DFT (r2SCAN) gives NbTaV [Imma, No. 74] a cell parameter a of 5.108 Å, a b lattice parameter of 5.425 Å, a c of 7.342 Å, a calculated density of 10.61 g/cm3, a mean distance to the closest neighbouring atom of 2.732 Å and a min. Nb–1NN distance of 3.026 Å.

DFT (r2SCAN) gives La4NiGa3 [Pmm2, No. 25] a cell parameter a of 4.326 Å, a b lattice parameter of 4.600 Å, a c of 10.63 Å, a calculated density of 6.463 g/cm3 and a mean distance to the closest neighbouring atom of 2.789 Å.

DFT (r2SCAN) gives IrAl6Si2 [P-62m] a cell parameter a of 6.665 Å, a c of 3.724 Å, a calculated density of 4.756 g/cm3 and a mean distance to the closest neighbouring atom of 2.530 Å.

Measurements on GeO2 (phase not stated) find a density of 4.28 g/cm³. DFT (r2SCAN) predicts that germanium oxide [C2/m, No. 12] has a cell parameter a of 13.65 Å, a b lattice parameter of 2.869 Å, a c of 4.494 Å, a calculated density of 5.929 g/cm3, a mean distance to the closest neighbouring atom of 1.886 Å and a β angle of the conventional unit cell of 92.56 degrees.